compound; symmetry; case; functional; remark; result
TaVAl2; P4/mmm; -; r²SCAN; metallic, and in good metals electrons carry most of the heat; "bulk-to-shear modulus ratio 2.26; longitudinal acoustic velocity 5.62 km/s; shear wave velocity 2.97 km/s; Debye sound velocity vD 3.31 km/s; Debye temp. 396 K; κ_min 1.0 W m-1 K-1"
Zr6CuSb2; P-62m; -; r²SCAN; -; "number of 5p electrons per antimony atom in filled states 3.6; occupied Sb 5p band center relative to the Fermi level -3.54 eV"
Pt3Ba4O9; #1; -; r²SCAN; -; E_form -1.9 eV/atom
Cu2Mn2Ca3As4; #164; -; r²SCAN; -; "E_above_hull 1 meV atom⁻¹; cohesive energy of the solid 3.84 eV/atom; ρ 4.82 g/cm^3"
CuAs3O8; #12; -; HSE; -; computed energy band gap 1.0 eV
NiLi6O4; #59; -; r2SCAN+U; -; "b-axis hole effective mass 2.1 m_e; hole eff. mass (a direction) 22 m_e; hole mass parallel to the c-axis 33 m_e"
Pt6Sr2BP; #166; -; r²SCAN; -; "imaginary part of the interband dielectric function at 3 eV 8.9; imaginary part of the interband dielectric function at 5 eV 5.2"
SnAg2SrSe2S2; #5; -; HSE; -; computed energy band gap 0.8 eV
AgNpO5Se; #2; -; HSE; -; computed energy band gap 3.8 eV
SnAuSe; #62; 119Sn Mössbauer parameters; r2SCAN+rVV10; -; "Sn isomer shift relative to CaSnO3 or SnO2 2.77 mm/s; Sn quadrupole splitting 2.12 mm/s; Sn-site Vzz -23.6 ×10²¹ V/m²; (Vxx − Vyy)/Vzz at the Sn site 0.72"
Mg12Sc; #139; -; r²SCAN; -; "average Bader volume per Sc atom 19.8 Å³; average Bader volume per Mg atom 15.7 Å³"
V4SrRb2O12; #125; -; r²SCAN; -; E_form -2.7 eV/atom